DFT results

pristine β-Ga2O3(010), surface Ga atom (bonded to 4 O, and to Cl of the adsorbate; 0.3 Å below the adsorbate-free surface's top heavy atom) beside reacted ZrCl4 (split into Cl3Zr (on Ga and O) and Cl (on Ga)), coverage 0.73 per nm²
functional: HSE06 ΔSCF on r2SCAN+rVV10 geometries
remark: its lab check passed, but had no case like this; the surface is metastable, as it has a lower form; other products may be lower
core-level Ga 2p3/2 binding-energy shift (relative to the substrate's own line): 0.14 eV

a-InGaZnO4 functionalized with OH at 6.9 groups/nm², surface Ga atom (bonded to 3 O, and to N of the adsorbate; 1.0 Å below the adsorbate-free surface's top heavy atom) beside the adsorbed product of the step O-H* + O-Zr(NMe2)3* → (O)2Zr(NMe2)2* + HNMe2 (earlier: Zr(NMe2)4 binds at O-H and loses NMe2 as HNMe2), coverage 0.86 per nm²
functional: HSE06 ΔSCF on r2SCAN+rVV10 geometries
remark: its lab check passed, but had no case like this; one small patch, and a learned potential made the glass; the surface is metastable, as it has a lower form; the product may have lower forms
core-level Ga 2p3/2 binding-energy shift (relative to the substrate's own line): 0.37 eV

β-Si3N4(0001) surface with 6.0 OH and 6.0 NH groups per nm², Ga atom (bonded to 3 C, and to O of the surface) of intact adsorbed GaMe3, coverage 0.67 per nm²
functional: r2SCAN ΔSCF on r2SCAN+rVV10 geometries
remark: not checked against measurements; the surface is metastable, as it has a lower form
core-level Ga 2p3/2 binding-energy shift (relative to Ga bonded to 3 C in gaseous GaMe3): -1.17 eV
initial-state part of the Ga 2p3/2 shift (relative to Ga bonded to 3 C in gaseous GaMe3): -0.19 eV
final-state (screening) part of the Ga 2p3/2 shift (relative to Ga bonded to 3 C in gaseous GaMe3): -0.98 eV

clean (111) surface of iridium, Ga atom (in C2H5Ga; bonded to C, and to 3 Ir of the surface) of reacted GaEt3 (split into C2H5Ga (on Ir) and 2 × C2H5 (on Ir)), coverage 0.98 per nm²
functional: RPBE ΔSCF on r2SCAN+rVV10 geometries
remark: not checked against measurements; other products may be lower
core-level Ga 2p3/2 binding-energy shift (relative to Ga bonded to 3 C in gaseous GaEt3, after adding the adsorbate-free surface's work function): -1.17 eV

bare In0.5Ga0.5As(110), surface Ga atom (bonded to 3 As, and to N of the adsorbate; 0.6 Å below the adsorbate-free surface's top heavy atom) beside intact adsorbed NH3, coverage 0.69 per nm²
functional: r2SCAN ΔSCF on r2SCAN+rVV10 geometries
remark: its lab check passed, but had no case like this; the alloy is an ordered stand-in
core-level Ga 2p3/2 binding-energy shift (relative to the substrate's own line): 0.04 eV
initial-state part of the Ga 2p3/2 shift (relative to the substrate's own line): -0.26 eV
final-state (screening) part of the Ga 2p3/2 shift (relative to the substrate's own line): 0.30 eV

gaseous chlorodimethylgallium (GaMe2Cl), Ga atom (bonded to 2 C and Cl), isolated molecule
functional: all-electron r2SCAN ΔSCF on r2SCAN+rVV10 geometries
remark: its lab check passed, but lacked some of these elements
core-level Ga 2p3/2 binding-energy shift (relative to Ga bonded to 3 C in gaseous GaMe3): 1.05 eV

pristine GaAs(110), surface Ga atom (bonded to 3 As, and to Cl of the adsorbate; 0.2 Å below the adsorbate-free surface's top heavy atom) beside reacted Cl2 (split into Cl (on As) and Cl (on Ga)), coverage 0.74 per nm²
functional: HSE06 ΔSCF on r2SCAN+rVV10 geometries
remark: its lab check passed, but had no case like this; other products may be lower
core-level Ga 2p3/2 binding-energy shift (relative to the substrate's own line): 0.15 eV

bare GaN(10-10), surface Ga atom (bonded to 3 N, and to Cl of the adsorbate; level with the adsorbate-free surface's top heavy atom; one of 2 alike) beside intact adsorbed AlCl3, coverage 1.01 per nm²
functional: HSE06 ΔSCF on r2SCAN+rVV10 geometries
remark: its lab check passed, but had no case like this; at best metastable, as a reacted form is lower
core-level Ga 2p3/2 binding-energy shift (relative to the substrate's own line): 0.34 eV